{"formula": "As4S3(011) surface", "sg": "Pnma, no. 62", "xc": "r²SCAN+rVV10", "remark": "perhaps lowered by a distortion", "E_surf [J/m2]": 0.16}
{"formula": "NiPdSi2", "sg": "Pmc21", "case": "(110) surface, no spin", "xc": "DFT (r2SCAN)", "E_surf [J/m2]": 1.41}
{"formula": "Ti5Ga4", "sg": "P63/mcm", "case": "(10-10) surface", "xc": "DFT (r2SCAN)", "E_surf [J/m2]": 1.78}
{"formula": "CrTcOF5·4H2O", "sg": "P21", "case": "(101) surface", "xc": "r²SCAN+U+rVV10", "E_surf [J/m2]": 0.71}
{"formula": "LiBa2Fe2N3(101) surface", "sg": "C2/c, no. 15", "xc": "DFT (r2SCAN)", "E_surf [J/m2]": 0.82}
{"formula": "MnFeSn4(112) surface", "sg": "I422, no. 97", "xc": "DFT (r2SCAN)", "E_surf [J/m2]": 0.76}
{"formula": "SiTeS(100) surface", "sg": "P21/c, no. 14", "xc": "r²SCAN+rVV10", "E_surf [J/m2]": 0.11}
{"formula": "CaPtIn2(130) surface", "sg": "Cmcm, no. 63", "xc": "DFT (r2SCAN)", "E_surf [J/m2]": 0.87}
{"formula": "Pd4TlAs3(011) surface", "sg": "Imm2, no. 44", "xc": "DFT (r2SCAN)", "E_surf [J/m2]": 0.66}
{"formula": "ZnTi6N4(001) surface", "sg": "Cmcm, no. 63", "xc": "DFT (r2SCAN)", "E_surf [J/m2]": 2.18}
{"formula": "InAsTe3", "sg": "R3m", "case": "(11-20) surface", "xc": "r²SCAN+rVV10", "E_surf [J/m2]": 0.40}
{"formula": "V8MoCr2(101) surface", "sg": "C2/m, no. 12", "xc": "DFT (r2SCAN)", "E_surf [J/m2]": 2.70}
{"formula": "antifluorite Li2S", "sg": "Fm-3m", "case": "(331) surface", "xc": "DFT (r2SCAN)", "E_surf [J/m2]": 0.53}
{"formula": "Ba3Al2P4(101) surface", "sg": "Pnma, no. 62", "xc": "DFT (r2SCAN)", "E_surf [J/m2]": 0.56}
{"formula": "Nd2PdAu2(20-1) surface", "sg": "C2/m, no. 12", "xc": "DFT (r2SCAN)", "E_surf [J/m2]": 1.00}
{"formula": "MgAl2SiN4(010) surface", "sg": "Pmn21, no. 31", "xc": "r²SCAN+rVV10", "E_surf [J/m2]": 2.33}